When LiCd2InSe4 (I-42m) is calculated with DFT-PBEsol, the θD from the mean sound velocity is 185.5 K. When Cr5Ru3 (Cmmm) (on the lattice of Cr5Fe3) is calculated with DFT-PBEsol, the θD from the mean sound velocity is 542.6 K. We ran DFT (r2SCAN) on GeN (Pnnm) and found that its θD from the mean sound velocity is 467.3 K. We ran DFT-PBEsol on PaAsSe (P4/nmm) and found that its θD from the mean sound velocity is 276.4 K. We ran DFT-PBEsol on ordered Ti0.75Zr0.25Ru (C2/m) and found that its θD from the mean sound velocity is 459.6 K. We ran DFT (r2SCAN) on ZrTiPd2Si2 (P-4m2) and found that its θD from the mean sound velocity is 402.1 K. When Co2BC3 (Fmmm) is calculated with DFT-PBEsol, the θD from the mean sound velocity is 796.8 K. When MnFeRhGe (F-43m) is calculated with DFT (r2SCAN), the θD from the mean sound velocity is 402.5 K. When barium ruthenium trioxide (BaRuO3) (P21/m) (using the SrRuO3 cell parameters) is calculated with hybrid DFT (HSE06), the θD from the mean sound velocity is 458.3 K. When VCr2AlB4 (Pmmm) is calculated with DFT-PBEsol, the θD from the mean sound velocity is 995.8 K. We ran hybrid DFT (HSE06) on NbRh2 (I4/mmm) and found that its θD from the mean sound velocity is 372.1 K. We ran DFT (r2SCAN) on Ta2Si (I4/mmm) and found that its θD from the mean sound velocity is 360.8 K. We ran DFT (r2SCAN) on Al5P2AsSb2 (I-4m2) and found that its θD from the mean sound velocity is 389.7 K. We ran MACE-MPA-0 (machine-learned potential) on TaCu3 (Pmmn) and found that its θD from the mean sound velocity is 320.6 K. When Y4SnAsS2 (P2/m) is calculated with DFT-PBEsol, the θD from the mean sound velocity is 336.9 K. When Mg2ZnBN3 (P63/mmc) is calculated with DFT-PBEsol, the θD from the mean sound velocity is 506.6 K. When SrPtTeO6 (P312) is calculated with DFT (r2SCAN), the θD from the mean sound velocity is 370.7 K. We ran DFT-PBEsol on La2W (I4/mmm) and found that its θD from the mean sound velocity is 100.5 K. We ran DFT (r2SCAN) on Ir2Sn (Pnma) and found that its θD from the mean sound velocity is 291.6 K. We ran DFT-PBEsol on FrAuCu2S2 (C2/m) and found that its θD from the mean sound velocity is 130.2 K. We ran DFT (r2SCAN) on lanthanum carbide (LaC2) (C2/m) and found that its θD from the mean sound velocity is 341.7 K. We ran DFT-PBEsol on V2Al (I4/mmm) (using the Nb2Al cell parameters) and found that its θD from the mean sound velocity is 430.5 K. When Pt3Se4 (C2/m) is calculated with DFT-PBEsol, the θD from the mean sound velocity is 176.6 K. We ran DFT (LDA) on ordered KBr0.5I0.5 (P4/mmm) and found that its θD from the mean sound velocity is 159.0 K. We ran DFT-PBEsol on GaVS4 (Pnc2) and found that its θD from the mean sound velocity is 407.7 K. We ran DFT (r2SCAN) on Pt3Cu3Ga2 (Pmmm) (using the Ag3Cu3Ga2 cell parameters) and found that its θD from the mean sound velocity is 258.1 K. When SrIn2CdCl6 (R3) is calculated with DFT (r2SCAN), the θD from the mean sound velocity is 120.5 K. We ran DFT-PBEsol on Ag2CdCl4 (C2/m) and found that its θD from the mean sound velocity is 160.9 K. When ordered Al0.5Ga0.5N (P3m1) is calculated with DFT-PBEsol, the θD from the mean sound velocity is 728.9 K. We ran DFT (r2SCAN) on Sn2InTe4 (P2/m) and found that its θD from the mean sound velocity is 184.4 K. When TiTaCu5Pt (Pmm2) is calculated with DFT-PBEsol, the θD from the mean sound velocity is 296.7 K. When ZrMn2Ga3 (P4/mmm) is calculated with MACE-MPA-0 (machine-learned potential) (remark: doubtful: it relaxed to a cell whose proportions differ from the given one's by over 8%), the θD from the mean sound velocity is 263.6 K.